Computed values

Within LDA, phosphorus at the selenium position (P(Se)) in 1T-PtSe2 (+1.6% (0001) epitaxial strain, dopant fraction 1/18) is found to have an electronic density of states near the Fermi level (within about 0.4 eV) of 0.256 states/eV per atom. A neutral Ga vacancy in In2GaAs2Sb [Cm] (30-atom cell) was studied in GGA-PBE, where its calculated E_LUMO − E_HOMO equals 0.000 eV.